Computed values

Calculations on Zn₂CdF₂Br₄ (I4/mmm, no. 139) with GGA-PBEsol (remark: doubtful: the cell and its end members may not have kept one structure) yield a ΔH_mix relative to Cd₃F₂Br₄ (I4/mmm) and Zn₃F₂Br₄ (I4/mmm) of -10.71 meV/atom.

Calculations on the (010) facet of orthorhombic platinum monosilicide (7.3 Å slab) with GGA-PBE yield a specific surface energy of 1.42 J/m^2.

With GGA-PBEsol, we obtain for the (100) facet of aluminium orthophosphate (AlPO₄) (I4̄, no. 82) (10.1 Å slab) a calculated energy band gap of 3.92 eV. Experimentally, bulk AlPO4 (phase not stated) has an optical gap of 8.1 eV.

With DFT-LDA, we obtain for Ga5Al3N3Sb4As (P3m1) a density of 5.332 g/cm³, a ⟨dNN⟩ of 2.221 Å, an a-axis lattice constant of 3.803 Å, a cell length c of 25.69 Å, an avg. distance from As to its 4 NNs of 2.388 Å and an avg. distance from Sb to its 4 NNs of 2.566 Å.

With GGA-PBE, we obtain for Ni₆Al₇In₂ (R3, no. 146) a volume per atom of 14.8 Å³ per atom.

With GGA-PBE, we obtain for the (100) facet of WGeSi (I4mm, no. 107) (6.5 Å slab) a DOS within ~0.2 eV of EF of 0.739 states/eV per atom.

With PET-OMat-S (machine-learned potential), we obtain for the (010) facet of Y₃Ru (Pnma, no. 62) (13.6 Å slab) a specific surface energy of 0.77 J/m^2.

Calculations on AuCd (R3̄m, no. 166) with GGA-PBE yield a DOS within ~0.4 eV of EF of 0.303 states/eV per atom.

With rSCAN, we obtain for Ba₄Zr₂HfTiO₁₂ (I4mm, no. 107) (remark: doubtful) a directionally averaged hole effective mass (harmonic mean) of 1.263 m_0.

With rev-vdW-DF2, we obtain for a two-dimensional structure of GeBiSbTe₄ (Cm, no. 8) (2-layer slab) (remark: doubtful) a vacuum work function of 5.39 eV.

Calculations on hcp Pb (P63/mmc) with GGA-PBEsol yield a DOS within ~0.2 eV of EF of 0.572 states/eV per atom and an average electron speed at the Fermi level of 10.41 10⁵ m/s.

Calculations on the (010) facet of TaWMo (Cmmm, no. 65) (20.3 Å slab) with PET-MAD-S 1.6 (machine-learned potential) yield a specific surface energy of 3.23 J/m^2.